Within PET-OMat-S (machine-learned potential), Ru substituting for Mo in MoB (C2/c) (1 in 14) is found to have a substitutional energy of 0.86 eV.

Within r2SCAN+D3(BJ), Ge substituting for Ga (site 1 of 3) in GaAlAsSb (Cm) (1 in 9) (remark: doubtful) is found to have a substitutional energy of 1.32 eV.